DFT results

Within DFT (PBEsol), Ag2Al in Immm is found to have a calculated VBM–CBM gap of 0.0 eV.